## CH3N(CH3)CH2CHN(CH3)CH3* dissociation to CH3N(CH3)CH2CH* + N(CH3)2* on CoSi2(111)-Si
r2SCAN+rVV10//rev-vdW-DF2 results
remark: the same calculation in rev-vdW-DF2 missed its lab check
transition-state energy relative to the adsorbed reactant: 0.68 eV

## SiH3 on the bare (001) surface of TiSi2 in the C54 structure, molecular adsorption, coverage 0.64 nm⁻²
RPBE results
remark: the thin slab distorts; the surface is metastable, as it has a lower form
shortest H(adsorbate)-Ti(surface) bond length: 1.87 Å

## ScAl7N8 (Cm, no. 8), barium substituting for scandium, chemically ordered alloy
HSE06 results
shortest Ba–N separation, defect charge +2: 2.34 Å
off-center displacement of Ba (charge state +2): 0.04 Å
shortest Ba–N separation, defect charge +1: 2.34 Å
off-center displacement of Ba (charge state +1): 0.21 Å
shortest Ba–N separation, defect charge 0: 2.34 Å
off-center displacement of Ba (charge state 0): 0.24 Å

## stepwise complex formation reaction [AlF(H2O)5]²⁺ + F⁻ ⇌ [AlF2(H2O)4]⁺ + H2O in aqueous medium
r2SCAN-D4/SMD//B3LYP-D4 with 12 explicit outer waters results
remark: the same calculation in ωB97M-V/SMD missed its lab check; the method's mean absolute error on like measurements is 1.9 log units
log₁₀ K_bind (25 °C): 4.6

## gaseous SiF2ClBr⁺, doublet, cation of: bromochlorodifluorosilane
ωB97X-D3(BJ) results
Si–F interatomic distance (central atom to ligand): 1.545 Å
Si–Cl distance: 2.000 Å
Si–Br distance: 2.269 Å
θ_Br-Si-Cl: 87 °
θ_Br-Si-F: 110 °
θ_Cl-Si-F: 116 °

## bare Ru(0001) surface, reaction Hf(NEtMe)4 → Hf(NEtMe)3* + NEtMe* (Hf(NEtMe)4 = tetrakis(ethylmethylamido)hafnium) at a full inhibitor layer of trimethoxy(propyl)silane (bound by Si(nPr)(OMe)3 → SiC6H15O3* + ½ H2; 1.9 per nm²), A = 1.57 nm², P = 10 Pa
transition-state theory on r2SCAN+rVV10 results
remark: not checked against measurements; the inhibitors move aside, over an unknown barrier; with estimated vibrations
log10 of net reaction events per site per second at 150 °C, disregarding competing reactions: -25.1
log10 of net reaction events per site per second at 250 °C, disregarding competing reactions: -21.6
log10 of net reaction events per site per second at 350 °C, disregarding competing reactions: -19.4

## 4H-carborundum, manganese substituting for silicon, 4H polytype, charge -2, spin 5/2, on the hexagonal site of Si, about C3v symmetry, nucleus: Si with 4 C at 1.82 to 1.90 Å, 3.08 Å from the atom with the most spin, mean of 3 alike
r2SCAN on HSE06 geometries results
atomic spin population (Voronoi partitioning): 0.021 electrons

## clean anatase TiO2(101) surface, ordered monolayer of the phosphonic acid C11H25O3P (R-PO(OH)2 → RPO3H* + H*, R = undecyl, H* on a surface anion), 3.45 × 10¹⁴ molecules/cm², 2 per cell
BEEF-vdW on rev-vdW-DF2 geometries results
remark: this kind of calculation missed its lab check; such changes were mostly too negative
coating-induced vacuum level shift without band bending: -1.28 eV

## slab model of the monoclinic HfO2 (-111) surface (P21/c, free-standing, 5 cation layers), 2x1 slab supercell without adsorbates
r2SCAN on r2SCAN+rVV10 geometries results
remark: not checked against measurements
surface energy per unit area (mean of both faces): 1.3 J m-2
relative energy ΔE referenced to monoclinic P21/c bulk: 343.4 meV per cation
magnitude of the vacuum-level step across the film: 0.00 eV

## amorphous In-Ga-Zn oxide (In:Ga:Zn = 3:1:1), O atom (bonded to 4 In; 3.41 Å from the defect) at an O vacancy (charge +2; the missing O was bonded to 2 In, 1 Ga and 1 Zn; nearest metals Zn at 2.1 Å, In at 2.5 Å, In at 2.5 Å, Ga at 2.7 Å and In at 3.5 Å)
r²SCAN results
remark: not checked against measurements; a learned potential made the glass; includes a lasting rearrangement of the glass; without the cell's charged background, about 0.2 eV higher per unit of positive charge; with the core hole its sign may differ
ΔEB(O 1s, initial state) with respect to the pristine-film O average: 0.19 eV
initial-state contribution to the O 1s binding energy shift, referenced to the same atom with no defect present: 0.34 eV

## amorphous SiO2 with a surface OH concentration of 4.1 per nm², reaction O-SiH2I* + H2O → O-SiH2(OH)* + HI (co-reactant's ligand exchange; following O-H* + SiH2I2 → O-SiH2I* + HI; the grafted Si is bonded to one O of the surface), 1.45 nm² surface cell
ωB97M-V//r2SCAN+rVV10 with a CCSD(T) cluster correction results
remark: r2SCAN+rVV10 missed its lab check on barriers; one patch of a glass that a learned potential made
Ea (relative to the adsorbed state): 0.80 eV
apparent barrier referenced to separated reactants: 0.30 eV
activation energy of the reverse reaction starting from the adsorbed products: 0.99 eV

## molybdenum monophosphide (MoP) (P-6m2, no. 187), self-supporting film (orientation (0001), thickness 1.75 nm), 11 atomic layers, Mo-terminated on both sides, ordered H adlayer of 5.5 atoms/nm² on the top surface
r²SCAN results
remark: this method missed its lab check on elements' work functions
mean work function φ (upper and lower surfaces): 4.15 eV

## a-Si3N4 with 4.3 NH2/nm² and 4.3 NH/nm², reaction N-H* + MoO2Cl2 → N-MoO2Cl* + HCl at a full inhibitor layer of CF3COOH (bound by CF3COOH + NH2* → C2O2F3* + NH3; 3.4 per nm²), less one molecule per cell,, 1.16 nm² supercell
HSE06-D3(BJ)//r2SCAN+rVV10 results
remark: not checked against measurements; its edge-sharing tetrahedra may be unusually reactive; one patch of a glass that a learned potential made; the slab has a lower form
transition-state energy referenced to the reactants at infinite separation: 0.00 eV
activation energy Ea referenced to the adsorbed state: 1.02 eV
reaction energy to the adsorbed products, relative to the separated reactants: -0.02 eV
overall energy change of reaction from isolated reactants to isolated products: 0.06 eV

## InGaZnO4 in the amorphous state, O atom (bonded to 2 In and 1 Ga; 2.58 Å from the defect) at an O vacancy holding one H (charge +1; as H on metal; the missing O was bonded to 3 In and 1 Zn; nearest metals Zn at 1.9 Å, In at 2.0 Å, In at 2.4 Å, In at 2.4 Å and Ga at 3.5 Å)
r²SCAN results
remark: such values missed their lab check; a learned potential made the glass
nuclear quadrupole coupling constant C_Q of ¹⁷O: 6.40 MHz
asymmetry ηQ of the quadrupole coupling tensor: 0.36

## dissociation of adsorbed NbH into adsorbed Nb and H on Si-terminated NbSi2(10-12)
RPBE//rev-vdW-DF2 results
remark: the surface itself rearranges
transition-state energy relative to the adsorbed reactant: 0.28 eV

## gaseous InF3(py), name: trifluoro(pyridine)indium
ωB97X-D3(BJ) results
In–F interatomic distance (central atom to ligand): 1.950 Å
In–N distance: 2.217 Å
minimum F-In-F angle: 115 °
largest ∠F–In–F: 122 °
minimum bond angle θ(F–In–N): 96 °
largest fluorine–indium–nitrogen bond angle: 106 °

## hexagonal 2H-MoS2 (P63/mmc) with Mo sites 2% occupied by Ta (3.7×10²⁰ dopants/cm³), neutral dopants periodically arranged in the layered bulk, cell fixed to the undoped r2SCAN+rVV10 one, spin-orbit interaction omitted
TASK on r2SCAN+rVV10 geometries results
remark: not checked against measurements
E_VBM − EF of the pure host at equal hole concentration with a homogeneous compensating background charge: 0.252 eV

## ionization of aqueous C3H4N2 to C3H3N2⁻ and H⁺, ligand, in any protonation state: imidazole
r2SCAN-D4/SMD//B3LYP-D4 with 12 explicit outer waters results
remark: the method's mean absolute error on like measurements is 2.0 log units
−log Ka at 25 °C: 13.9

## amorphous indium-zinc oxide (1:3 In:Zn), O atom (bonded to 2 In and 2 Zn at 1.90 to 2.22 Å), defect-free quenched configuration #1
r2SCAN with semicore states results
remark: such values missed their lab check; a learned potential made the glass
nuclear quadrupole coupling constant C_Q of ¹⁷O: 1.22 MHz

## Ni2Al3 (P-3m1, no. 164), cobalt substituting for aluminum, Wyckoff position 1a of Al
PBEsol + defect scattering theory results
remark: not checked against measurements; the functionals differ widely
Δρ0,avg/c in the dilute limit: 20.2 μΩ cm per at.%

## amorphous Ga-Zn oxide (Ga:Zn = 2:1), O atom (bonded to 2 Ga and 1 Zn; 1.59 Å from the defect) at interstitial H (charge +1; as a hydroxyl; nearest metals Zn at 2.2 Å, Zn at 2.4 Å, Zn at 2.5 Å, Ga at 2.7 Å and Zn at 2.9 Å)
HSE06 on r2SCAN geometries results
remark: such values missed their lab check; a learned potential made the glass
nuclear quadrupole coupling constant C_Q of ¹⁷O: 3.56 MHz

## layered hexagonal (held flat) GaN with compensating vacancies on 2.08% of the cation sites and compensating vacancies on 2.08% of the N sites, no external stress, supercell composition Ga47N47
r²SCAN results
a: 3.311 Å
c-axis lattice constant: 4.722 Å

## single Ti adatom on free-standing pristine graphene under 6% biaxial tensile strain
HSE06+rVV10 on r2SCAN+rVV10 geometries results
remark: the same calculation in r2SCAN+rVV10 missed its lab check
−ΔE_ads at the most stable site, relative to the free atom: 2.15 eV
energy at the top of the pass-through barrier, relative to the atom far from the sheet: 2.50 eV

## Cu adatom on a free-standing 1H-MoS2 monolayer with a single top-side S vacancy, biaxially stretched by 2%, adsorption site on approach from below
r2SCAN+rVV10 results
Cu Bader charge: 0.58 e
local magnetic moment on the Cu atom from Hirshfeld partitioning: 0.00 μB
total magnetic moment: 1 μB
distance of closest approach between Cu and S atoms: 2.22 Å
distance of closest approach between Cu and Mo atoms: 2.64 Å